Calculated properties

LDA (VASP, on a learned potential's structure, mesh ang: 60) predicts that a Σ19(116) boundary in copper with the atom at its large-volume site removed has a segregation energy normalized by the number of defects of -0.125 eV and a grain boundary energy of 1.37 J m⁻². r2SCAN (our DFT code, relaxing) gives a Σ27(115) grain boundary in Cu with C in hole 1 and C for its roomy atom and its tight atom taken out a segregation energy normalized by the number of defects of -1.45 eV, a grain boundary energy of -2.27 J m⁻², an excess volume per unit area of 0.955 angstrom and a specific resistance AR of 0.7634 fΩ m². PET-MAD (a learned potential) gives a (11-23) grain boundary in Ru with S for its roomy atom a segregation energy normalized by the number of defects of -1.83 eV, a grain boundary energy of 0.561 J m⁻² and an excess volume per unit area of 0.620 angstrom. PET-MAD (a learned potential) gives a Σ11(113) Mo GB with C inserted interstitially at position 1 a segregation energy normalized by the number of defects of -2.41 eV and an excess volume per unit area of 0.277 angstrom.